{"compound": "amorphous HfO2 with 6.7 OH per nm²", "system": "reaction O-H* + HfCp(OMe)3 → O-Hf(OMe)3* + CpH (HfCp(OMe)3 = (cyclopentadienyl)trimethoxohafnium) at a full inhibitor layer of aniline (bound by aniline + OH* → C6H6N* + H2O; 4.2 per nm²), less one molecule per cell,, 1.19 nm² cell", "method": "r2SCAN+rVV10", "remark": "one patch of a glass that a learned potential made", "QTAIM charge of the reacting H atom at the transition state [e]": 0.40, "QTAIM charge of the reacting Hf atom at the transition state [e]": 2.65, "QTAIM charge of the reacting C atom at the transition state [e]": -0.18}
{"compound": "non-crystalline Si₃N₄ with 4.3 surface NH₂ and 4.3 surface NH per square nanometer", "system": "reaction N-H* + HfCl4 → N-HfCl3* + HCl at a full inhibitor layer of (3-aminopropyl)triethoxysilane (bound by APTES → SiC9H22NO3* + H*; 1.7 per nm²), less one molecule per cell,, simulation cell cross-section 1.16 nm²", "method": "r2SCAN+rVV10", "remark": "an unconfirmed saddle; one patch of a glass that a learned potential made; the slab has a lower form", "QTAIM charge of the reacting H atom at the transition state [e]": 0.35, "QTAIM charge of the reacting Hf atom at the transition state [e]": 2.47, "QTAIM charge of the reacting Cl atom at the transition state [e]": -0.36}
{"compound": "bare Ru(0001)", "system": "reaction [C7H7N]H* + Hf(NMe2)4 → [C7H7N]Hf(NMe2)3* + HNMe2 (Hf(NMe2)4 = tetrakis(dimethylamido)hafnium) at a full inhibitor layer of p-toluidine (bound by toluidine → C7H8N* + ½ H2; 1.9 per nm²), 1.57 nm² cell", "method": "r2SCAN+rVV10", "QTAIM charge of the reacting H atom at the transition state [e]": 0.50, "QTAIM charge of the reacting Hf atom at the transition state [e]": 2.38}
{"compound": "distorted cubic TaN(100), bare", "system": "reaction C4H10O3P* + H2O → BuPO3H2 + OH* at a full inhibitor layer of butylphosphonic acid (bound by BuPO3H2 → PC4H10O3* + ½ H2; 5.2 per nm²), simulation cell cross-section 1.54 nm²", "method": "r2SCAN+rVV10", "remark": "the ideal slab's distortion is peculiar to this cell; the reference surface relaxed to a lower form", "QTAIM charge of the reacting H atom at the transition state [e]": 0.66}